First-principles data

DFT-HSE06 predicts that a pair made of a substitutional S impurity and a H interstitial in diamond cubic elemental silicon (in its lowest form at each charge) (remark: a charge isn't stable at this strain) has a thermodynamic transition level +1/0 above the valence band edge for -2% biaxial strain on (001), in the most stable defect orientation of 0.928 eV, a thermodynamic transition level +1/0 above the valence band edge for +2% biaxial strain on (001), in the most stable defect orientation of 0.870 eV and a CTL (+1/0) from the valence band edge at +1% strain, [110] uniaxial loading, most favourable orientation of 1.077 eV.